## amorphous InGaZnO4, Ga atom (bonded to 4 O at 1.81 to 1.85 Å), defect-free, quenched sample 6
r2SCAN meta-GGA results
remark: such values missed their lab check; a learned potential made the glass
quadrupole coupling C_Q of ⁷¹Ga: 8.2 MHz
field-gradient asymmetry η: 0.81